Computed values

MnCl₂(s) [R-3m], etch reaction MnCl2(s) + C2H6(g) → MnCl(C2H5)(g) + HCl(g) by RPBE//r2SCAN+rVV10 (remark: only r2SCAN+rVV10 has a lab check's verdict) => overall energy of reaction per atom etched 2.98 eV
ZrF₄(s) [C2/c], etch reaction ZrF4(s) + CH3COOH(g) → ZrF3(CH3COO)(g) + HF(g) by HSE06-D3(BJ)//r2SCAN+rVV10 (remark: only r2SCAN+rVV10 has a lab check's verdict) => overall energy of reaction per atom etched 2.40 eV
CrF₃(s) [R-3c], etch reaction CrF3(s) + 3 HCl(g) → CrCl3(g) + 3 HF(g) by RPBE//r2SCAN+rVV10 (remark: only r2SCAN+rVV10 has a lab check's verdict) => overall energy of reaction per atom etched 1.38 eV
SnF₄(s) [I4/mmm], etch reaction SnF4(s) + NH3(g) → SnF3(NH2)(g) + HF(g) by r2SCAN+rVV10 => overall energy of reaction per atom etched 2.46 eV
NiF₂(s) [P42/mnm], etch reaction NiF2(s) + H2(g) → NiHF(g) + HF(g) by rev-vdW-DF2//r2SCAN+rVV10 (remark: only r2SCAN+rVV10 has a lab check's verdict; a structure isn't fully relaxed) => overall energy of reaction per atom etched 3.57 eV
fluorinated Y₂O₃(111) surface of the bixbyite phase at a F coverage of 3.1 nm⁻², reaction Y* + 3 F* + 3 SiH4(g) → Y vacancy + YH3(g) + 3 SiH3F(g) at a top Y atom (originally bonded to 3 O and 3 F), 1.94 nm^2 surface supercell by HSE06-D3(BJ)//r2SCAN+rVV10 (remark: r2SCAN+rVV10 missed its lab check on which materials etch) => overall energy of reaction per atom etched 12.50 eV
(110) surface of MgF₂, reaction Mg* + 2 F* + Htfac(g) → Mg vacancy + MgF(tfac)(g) + HF(g) (tfac = trifluoroacetylacetonate) at a top Mg atom (originally bonded to 5 F), 1.58 nm^2 surface supercell by RPBE//r2SCAN+rVV10 (remark: r2SCAN+rVV10 missed its lab check on which materials etch) => overall energy of reaction per atom etched 3.70 eV
α-AlF3(01-12) with one added AlF3 unit, reaction Al* + 3 F* + 3 H2O(g) → Al(OH)3(g) + 3 HF(g) at the added Al atom (originally bonded to 5 F), 1.92 nm² cell by rev-vdW-DF2//r2SCAN+rVV10 (remark: r2SCAN+rVV10 missed its lab check on which materials etch) => overall energy of reaction per atom etched 4.26 eV
ScF₃(s) [Pm-3m], etch reaction ScF3(s) + THF(g) → ScF3(THF)(g) by ωB97M-V//r2SCAN+rVV10 (remark: only r2SCAN+rVV10 has a lab check's verdict) => overall energy of reaction per atom etched 2.27 eV
InF₃(s) [R-3c], etch reaction InF3(s) + 2 CF3COOH(g) → InF(CF3COO)2(g) + 2 HF(g) by HSE06-D3(BJ)//r2SCAN+rVV10 (remark: only r2SCAN+rVV10 has a lab check's verdict) => overall energy of reaction per atom etched 2.42 eV
(101̄0) surface of LaCl₃, reaction La* + 3 Cl* + 3 CH3COOH(g) → La vacancy + La(CH3COO)3(g) + 3 HCl(g) at a top La atom (originally bonded to 8 Cl), 1.96 nm^2 surface supercell by r2SCAN+rVV10 (remark: this method missed its lab check on which materials etch) => overall energy of reaction per atom etched 4.50 eV
fluorinated In₂O₃(111) surface of the bixbyite phase at a F coverage of 3.4 nm⁻², reaction In* + 3 F* + 3 HI(g) → In vacancy + InI3(g) + 3 HF(g) at a top In atom (originally bonded to 3 O and 3 F), 1.78 nm^2 surface supercell by rev-vdW-DF2//r2SCAN+rVV10 (remark: r2SCAN+rVV10 missed its lab check on which materials etch) => overall energy of reaction per atom etched 2.77 eV
SrF₂(s) [Fm-3m], etch reaction SrF2(s) + 2 PEt3(g) → SrF2(PEt3)2(g) by ωB97M-V//r2SCAN+rVV10 (remark: only r2SCAN+rVV10 has a lab check's verdict) => overall energy of reaction per atom etched 3.07 eV
(111) surface of CdF₂, reaction Cd* + 2 F* + 2 pyridine(g) → Cd vacancy + CdF2(py)2(g) (py = pyridine) at a top Cd atom (originally bonded to 7 F), 1.50 nm^2 surface supercell by HSE06-D3(BJ)//r2SCAN+rVV10 (remark: not checked against measurements) => overall energy of reaction per atom etched 2.43 eV
amorphous HfOF₂, reaction Hf* + 4 F* + 3 SiH4(g) → Hf vacancy + HfH3F(g) + 3 SiH3F(g) at a top Hf atom (originally bonded to 6 F), 1.39 nm^2 surface supercell by HSE06-D3(BJ)//r2SCAN+rVV10 (remark: r2SCAN+rVV10 missed its lab check on which materials etch; one site of one small amorphous model) => overall energy of reaction per atom etched 5.94 eV